Simulation summary

Compound & Symmetry & Functional & Remark & Mixing energy relative to PdAl and CoAl in the Pm$\bar{3}$m structure [meV per atom] \\
\hline
Co2PdAl3 & P-3m1 & LDA (VWN) & doubtful: it includes the strain energy of another functional's geometry & 78.75 \\